{"compound": "PbI2", "space_group": "Pn-3m", "method": "a fit to the RPA's screening (on r²SCAN's bands)", "inverse screening radius [Å⁻¹]": 0.95}
{"compound": "TlBiSCl2", "space_group": "Pnma, no. 62", "method": "a fit to the RPA's screening (on r²SCAN's bands)", "inverse screening radius [Å⁻¹]": 1.19}